Simulation summary

AM05 run on Ga5AlP2As4 [#8] finished: electron effective mass m* = 0.08 m_0
WC run on Sr3SnGe2F18 [#71] finished: electron effective mass m* = 0.97 m_0